Computed values

Tl<sub>2</sub>Ba(SeO<sub>3</sub>)<sub>2</sub> [#166] by r²SCAN+SOC -> spin-splitting energy ΔE (VB) 0.00 meV, valence-band spin-splitting coefficient α 0.00 eV Å, conduction-band spin splitting Δ<sub>c</sub> 0.00 meV, spin-splitting coefficient α for conduction electrons 0.00 eV Å
NbRuAs [#216] by r²SCAN+SOC -> spin-splitting energy ΔE (VB) 0.00 meV, conduction-band spin splitting Δ<sub>c</sub> 0.00 meV
Sr3(AsO4)2 [R-3m] by r²SCAN+SOC -> spin-splitting energy ΔE (VB) 0.00 meV, valence-band spin-splitting coefficient α 0.00 eV Å, conduction-band spin splitting Δ<sub>c</sub> 0.00 meV, spin-splitting coefficient α for conduction electrons 0.00 eV Å
C<sub>9</sub>H<sub>14</sub>N<sub>2</sub>O<sub>2</sub> [#4] by r²SCAN+SOC -> spin-splitting energy ΔE (VB) 2 meV, conduction-band spin splitting Δ<sub>c</sub> 1 meV
K<sub>2</sub>Al<sub>2</sub>O(OH)<sub>6</sub> [#41] by r²SCAN+SOC -> spin-splitting energy ΔE (VB) 0.00 meV, conduction-band spin splitting Δ<sub>c</sub> 0.00 meV
SrCa<sub>2</sub>PbCl<sub>8</sub> [#10] by r²SCAN+SOC -> spin-splitting energy ΔE (VB) 0.00 meV, valence-band spin-splitting coefficient α 0.00 eV Å, conduction-band spin splitting Δ<sub>c</sub> 0.00 meV, spin-splitting coefficient α for conduction electrons 0.00 eV Å
Rb<sub>2</sub>UO<sub>2</sub>Cl<sub>4</sub> [#12] by r²SCAN+SOC -> spin-splitting energy ΔE (VB) 0.00 meV, valence-band spin-splitting coefficient α 0.00 eV Å, conduction-band spin splitting Δ<sub>c</sub> 0.00 meV, spin-splitting coefficient α for conduction electrons 0.00 eV Å
NaAuC<sub>2</sub> [#123] by r²SCAN+SOC -> spin-splitting energy ΔE (VB) 0.00 meV, valence-band spin-splitting coefficient α 0.00 eV Å, conduction-band spin splitting Δ<sub>c</sub> 0.00 meV, spin-splitting coefficient α for conduction electrons 0.00 eV Å
KTl<sub>2</sub>GaCl<sub>6</sub> [#164] by r²SCAN+SOC -> spin-splitting energy ΔE (VB) 0.00 meV, valence-band spin-splitting coefficient α 0.00 eV Å, conduction-band spin splitting Δ<sub>c</sub> 0.00 meV, spin-splitting coefficient α for conduction electrons 0.00 eV Å
C6H4CdN6O8Pb2 [C2/c] by r²SCAN+SOC -> spin-splitting energy ΔE (VB) 0.00 meV, valence-band spin-splitting coefficient α 0.00 eV Å, conduction-band spin splitting Δ<sub>c</sub> 0.00 meV, spin-splitting coefficient α for conduction electrons 0.00 eV Å
ZnC<sub>8</sub>O<sub>4</sub>F<sub>4</sub>·4H<sub>2</sub>O [#2] by r²SCAN+SOC -> spin-splitting energy ΔE (VB) 0.00 meV, valence-band spin-splitting coefficient α 0.00 eV Å, conduction-band spin splitting Δ<sub>c</sub> 0.00 meV, spin-splitting coefficient α for conduction electrons 0.00 eV Å
Ta<sub>3</sub>AsP<sub>6</sub>O<sub>24</sub> [#146] by r²SCAN+SOC -> spin-splitting energy ΔE (VB) 0.00 meV, conduction-band spin splitting Δ<sub>c</sub> 0.00 meV, spin-splitting coefficient α for conduction electrons 0.07 eV Å
C<sub>10</sub>H<sub>9</sub>ClN<sub>2</sub>O<sub>4</sub> [#7] by r²SCAN+SOC -> spin-splitting energy ΔE (VB) 0.00 meV, conduction-band spin splitting Δ<sub>c</sub> 0.00 meV
K<sub>6</sub>InTe<sub>4</sub>Cl [#186] by r²SCAN+SOC -> spin-splitting energy ΔE (VB) 10 meV, valence-band spin-splitting coefficient α 0.20 eV Å, conduction-band spin splitting Δ<sub>c</sub> 0.00 meV
NaCuO<sub>2</sub> [#12] by r²SCAN+SOC -> spin-splitting energy ΔE (VB) 0.00 meV, valence-band spin-splitting coefficient α 0.00 eV Å, conduction-band spin splitting Δ<sub>c</sub> 0.00 meV, spin-splitting coefficient α for conduction electrons 0.00 eV Å
SrAl4S7 [Pmn21] by r²SCAN+SOC -> spin-splitting energy ΔE (VB) 0.00 meV, conduction-band spin splitting Δ<sub>c</sub> 0.00 meV
C<sub>13</sub>H<sub>9</sub>IN<sub>2</sub>O<sub>6</sub> [#2] by r²SCAN+SOC -> spin-splitting energy ΔE (VB) 0.00 meV, valence-band spin-splitting coefficient α 0.00 eV Å, conduction-band spin splitting Δ<sub>c</sub> 0.00 meV, spin-splitting coefficient α for conduction electrons 0.00 eV Å
C<sub>9</sub>H<sub>12</sub>O<sub>4</sub> [#1] by r²SCAN+SOC -> spin-splitting energy ΔE (VB) 0.00 meV, conduction-band spin splitting Δ<sub>c</sub> 0.00 meV
Ag<sub>2</sub>HF<sub>3</sub> [#2] by r²SCAN+SOC -> spin-splitting energy ΔE (VB) 0.00 meV, valence-band spin-splitting coefficient α 0.00 eV Å, conduction-band spin splitting Δ<sub>c</sub> 0.00 meV, spin-splitting coefficient α for conduction electrons 0.00 eV Å
Ca<sub>2</sub>BiF [#129] by r²SCAN+SOC -> spin-splitting energy ΔE (VB) 0.00 meV, valence-band spin-splitting coefficient α 0.00 eV Å, conduction-band spin splitting Δ<sub>c</sub> 0.00 meV, spin-splitting coefficient α for conduction electrons 0.00 eV Å
CH3O3 [P21/c] by r²SCAN+SOC -> spin-splitting energy ΔE (VB) 0.00 meV, valence-band spin-splitting coefficient α 0.00 eV Å, conduction-band spin splitting Δ<sub>c</sub> 0.00 meV, spin-splitting coefficient α for conduction electrons 0.00 eV Å
Ba<sub>2</sub>TeCl<sub>2</sub> [#164] by r²SCAN+SOC -> spin-splitting energy ΔE (VB) 0.00 meV, valence-band spin-splitting coefficient α 0.00 eV Å, conduction-band spin splitting Δ<sub>c</sub> 0.00 meV, spin-splitting coefficient α for conduction electrons 0.00 eV Å
CaBi<sub>2</sub>Te<sub>4</sub> [#166] by r²SCAN+SOC -> spin-splitting energy ΔE (VB) 0.00 meV, valence-band spin-splitting coefficient α 0.00 eV Å, conduction-band spin splitting Δ<sub>c</sub> 0.00 meV, spin-splitting coefficient α for conduction electrons 0.00 eV Å
YBe<sub>3</sub>P<sub>3</sub> [#148] by r²SCAN+SOC -> spin-splitting energy ΔE (VB) 0.00 meV, valence-band spin-splitting coefficient α 0.00 eV Å, conduction-band spin splitting Δ<sub>c</sub> 0.00 meV, spin-splitting coefficient α for conduction electrons 0.00 eV Å